Within DFT (PBE), intermetallic MnFeNi2 (space group Pmmm) is found to have a DOS within ~0.2 eV of E_F of 0.857 states/eV per atom, a spin polarization near E_F of -49.51 % and a maximum atom-resolved spin moment of 3.346 μ_B. Cu (space group I4/mmm) was studied in DFT (PBE), where its DOS within ~0.2 eV of E_F equals 0.299 states/eV per atom and its mean carrier speed at the Fermi energy equals 10.93 10⁵ m/s.